Calculated properties

DFT (PBE) predicts that HgP2 (P4_32_12) (remark: doubtful: it includes the strain energy of another functional's geometry) has an energy of formation of 0.0 eV per atom.